Simulation summary

r2SCAN molecular dynamics gives the recoil ejection of HfF from the surface of F-substituted a-HfO2 that started with 6.7 OH per nm², with 6.7 F per nm² replacing OH (HfF (bridging ligands included) given a 25.7 eV kick normal to and out of the surface, 4 Hf-O, 2 Hf-F and 1 F-Hf bonds to the surface, Hf lying 3.49 Å below the top atom, 1.19 nm² lateral cell, 0 K, one MD run, desorbing fragment = kicked atoms with retained ligands, minus any that broke loose) (remark: a learned potential made the glass) a magnetic moment within the departing fragment's atomic spheres at 98.5 fs of 0.00 μB, a magnetic moment within the departing fragment's atomic spheres at 118.93 fs of 0.00 μB, a magnetic moment within the departing fragment's atomic spheres at 139.96 fs of 0.00 μB, a magnetic moment within the departing fragment's atomic spheres at 161.51 fs of 0.00 μB, a magnetic moment within the departing fragment's atomic spheres at 185.34 fs of 0.00 μB and a magnetic moment within the departing fragment's atomic spheres at 208.08 fs of 0.00 μB.